Calculated properties

## BaVAs2O8 (C2/m), (100) surface, 12.3 Å film
DFT-PBEsol results
work function Φ: 6.46 eV

## Ni₃Co₃FeHf₂ (P1)
DFT-PBEsol results
enthalpy of formation: -0.34 eV/atom

## NiCo₃Pd₄Ge₄ (I4̄2m)
DFT-r2SCAN results
average volume per atom: 13.5 Å³/atom

## (001)-oriented In₄BaGe₂ surface (P4₂/mnm), thickness t = 6.7 Å
PET-OMat-S (machine-learned potential) results
surface formation energy: 0.37 J m-2

## (0001)-oriented Ni₃PtCo₂ surface (R3̄m), thickness t = 6.2 Å
DFT-HSE06 results
electronic density of states near the Fermi level (within about 0.2 eV): 0.251 states/eV per atom

## Ni₈Gd₂SiGe (Immm)
HISS results
remark: doubtful
average volume per atom: 14.2 Å³/atom

## HfTe₂Se (Pm)
r²SCAN+D3(BJ) results
enthalpy of formation: -0.86 eV/atom

## Cu₂MgSiTeS₃ (Pmn2₁)
DFT-r2SCAN results
average volume per atom: 20.5 Å³/atom

## (112̄0)-oriented CuNiTa surface (P6̄m2), thickness t = 4.1 Å
WC results
work function Φ: 4.62 eV

## RbNiBr3 (P63/mmc), (10-10) surface, 6.3 Å film
PBEsol+SOC results
remark: not the ground state
VBM depth below vacuum: 4.91 eV

## Pd₃Ti₂ (C2/m), Mg_{Pd} (next to 7 Pd and 5 Ti), on 1 of 18 sublattice sites
DFT-HSE06 results
electronic density of states near the Fermi level (within about 0.4 eV): 0.492 states/eV per atom

## K2PdF4 (P4/mmm), O substituting for F, 1 in 16
DFT-PBEsol results
substitution energy E_sub: 2.64 eV